Calculated properties

Formula & System & Method & Remark & Vacuum-aligned CBM at the Gamma point (top-side vacuum reference) [eV] & CBM weight on layer 1 from the bottom [%] & CBM weight on layer 2 from the bottom [%] \\
\hline
an antiparallel bilayer of MgCl2 in AbC AcB stacking & sites lettered from the bottom, anions in capitals & HSE06 on r2SCAN+rVV10 geometries & not checked against measurements; the conduction edge is a shallow state that may depend on the vacuum's width & -1.797 & 51 & 49 \\